When orthorhombic DyBi2 (Cmce, No. 64) is calculated with DFT (r2SCAN), the Dy d-state contribution to the DOS at the Fermi level is 0.22 per eV per Dy atom.
When hexagonal Dy2SiTe (P63/mmc, No. 194) is calculated with DFT (r2SCAN), the Dy d-state contribution to the DOS at the Fermi level is 0.15 per eV per Dy atom.